First-principles data

an isolated pair of neutral B and Si atoms, lowest electronic state found, head-on collision, by centre-of-mass energy; scalar-relativistic CCSD(T) (remark: not checked against measurements; less sure, as one determinant describes the pair poorly); distance of closest approach (at 1 eV): 1.423 Å; distance of closest approach (at 3 eV): 1.346 Å
an isolated pair of neutral Mg and V atoms, lowest electronic state found, head-on collision, by centre-of-mass energy; scalar-relativistic Hartree-Fock (remark: not checked against measurements); distance of closest approach (at 1000 eV): 0.4213 Å; distance of closest approach (at 3000 eV): 0.2683 Å
isolated neutral Zr–Rh atom pair, head-on approach along the lowest potential curve found, at the stated c.m. energy; scalar-relativistic r²SCAN (remark: not checked against measurements; r2SCAN's free Zr atom has a configuration that isn't the lowest in CCSD(T)); distance of closest approach (at 1 eV): 1.640 Å; distance of closest approach (at 3 eV): 1.594 Å; distance of closest approach (at 10 eV): 1.489 Å; distance of closest approach (at 30 eV): 1.333 Å; distance of closest approach (at 100 eV): 1.114 Å; distance of closest approach (at 300 eV): 0.905 Å
an isolated pair of neutral F atoms, lowest electronic state found, head-on collision, by centre-of-mass energy; scalar-relativistic CCSD(T) (remark: not checked against measurements); distance of closest approach (at 1 eV): 1.124 Å; distance of closest approach (at 3 eV): 1.059 Å; distance of closest approach (at 10 eV): 0.940 Å; distance of closest approach (at 30 eV): 0.794 Å; distance of closest approach (at 100 eV): 0.614 Å; distance of closest approach (at 1000 eV): 0.2803 Å
isolated neutral Cd–In atom pair, head-on approach along the lowest potential curve found, at the stated c.m. energy; scalar-relativistic r²SCAN (remark: not checked against measurements); distance of closest approach (at 1000 eV): 0.717 Å; distance of closest approach (at 3000 eV): 0.519 Å
isolated neutral Cr–As atom pair, head-on approach along the lowest potential curve found, at the stated c.m. energy; scalar-relativistic r²SCAN (remark: not checked against measurements); distance of closest approach (at 1000 eV): 0.541 Å; distance of closest approach (at 3000 eV): 0.3811 Å
isolated neutral Se–Xe atom pair, head-on approach along the lowest potential curve found, at the stated c.m. energy; scalar-relativistic LDA (remark: not checked against measurements); distance of closest approach (at 1000 eV): 0.679 Å; distance of closest approach (at 3000 eV): 0.4773 Å
isolated neutral Sr–Cd atom pair, head-on approach along the lowest potential curve found, at the stated c.m. energy; scalar-relativistic PBE0 (remark: not checked against measurements); distance of closest approach (at 1 eV): 2.727 Å; distance of closest approach (at 3 eV): 2.317 Å; distance of closest approach (at 10 eV): 1.861 Å; distance of closest approach (at 30 eV): 1.507 Å; distance of closest approach (at 100 eV): 1.180 Å; distance of closest approach (at 300 eV): 0.925 Å
an isolated pair of neutral H and Rb atoms, lowest electronic state found, head-on collision, by centre-of-mass energy; scalar-relativistic ωB97M-V (remark: not checked against measurements); distance of closest approach (at 1000 eV): 0.175 Å; distance of closest approach (at 3000 eV): 0.0918 Å
isolated neutral F–Cd atom pair, head-on approach along the lowest potential curve found, at the stated c.m. energy; scalar-relativistic MP2 (remark: not checked against measurements); distance of closest approach (at 1000 eV): 0.4769 Å; distance of closest approach (at 3000 eV): 0.3104 Å
isolated neutral Mg–I atom pair, head-on approach along the lowest potential curve found, at the stated c.m. energy; scalar-relativistic r²SCAN (remark: not checked against measurements); distance of closest approach (at 1 eV): 1.944 Å; distance of closest approach (at 3 eV): 1.843 Å; distance of closest approach (at 10 eV): 1.632 Å; distance of closest approach (at 30 eV): 1.352 Å; distance of closest approach (at 100 eV): 1.027 Å; distance of closest approach (at 300 eV): 0.783 Å
an isolated pair of neutral N and Xe atoms, lowest electronic state found, head-on collision, by centre-of-mass energy; scalar-relativistic MP2 (remark: not checked against measurements); distance of closest approach (at 1 eV): 2.373 Å; distance of closest approach (at 3 eV): 1.796 Å; distance of closest approach (at 10 eV): 1.436 Å; distance of closest approach (at 30 eV): 1.195 Å; distance of closest approach (at 100 eV): 0.934 Å; distance of closest approach (at 300 eV): 0.683 Å